First-principles data

| formula | case | functional | remark | result |
|---|---|---|---|---|
| vacuum-separated Hf0.5Zr0.5O2 (101) slab containing 12 cation planes and constructed from the non-centrosymmetric orthorhombic structure (space group Pca2_1) | polar along c, Hf and Zr ordered in alternate layers, positive face carrying 1 extra OH⁻ and negative face 1 extra H⁺ per 37 Å² | r2SCAN+rVV10 | not checked against measurements | distance between cation planes 7 and 8, counting from the positively polarised side 1.812 Å; distance between cation planes 8 and 9, counting from the positively polarised side 1.830 Å; distance between cation planes 9 and 10, counting from the positively polarised side 1.791 Å; distance between cation planes 10 and 11, counting from the positively polarised side 1.908 Å; distance between cation planes 11 and 12, counting from the positively polarised side 1.630 Å |
| vacuum-separated ZrO2 (011) slab containing 8 cation planes and constructed from the non-centrosymmetric orthorhombic structure (space group Pca2_1) | polar axis [001], (1×2) surface cell of 76 Å² with 3 × (OH⁻ adsorbed on the P+ surface, H⁺ on the P− surface) | r2SCAN+rVV10 | not checked against measurements; it may have no barrier to the lower form; only metastable | distance between cation planes 7 and 8, counting from the positively polarised side 1.679 Å |
| a free-standing (011) film of 8 cation layers cut from polar orthorhombic (Pca21) HfO2 | polar axis c, with 1 × (NH2⁻ added on the positive face and H⁺ added on the negative face) per 37 Å² cell | r2SCAN+rVV10 | not checked against measurements | distance between cation planes 7 and 8, counting from the positively polarised side 1.603 Å |